Computed values

With scalar-relativistic r2SCAN, we obtain for an isolated neutral Ar–Kr atom pair (lowest-energy state found, separate α and β spatial orbitals) a difference between the numbers of majority- and minority-spin electrons at 1.1 Å of 2, a difference between the numbers of majority- and minority-spin electrons at 1.2 Å of 0.00, a difference between the numbers of majority- and minority-spin electrons at 1.3 Å of 0.00, a difference between the numbers of majority- and minority-spin electrons at 1.4 Å of 2, a difference between the numbers of majority- and minority-spin electrons at 1.5 Å of 0.00 and a difference between the numbers of majority- and minority-spin electrons at 1.6 Å of 0.00.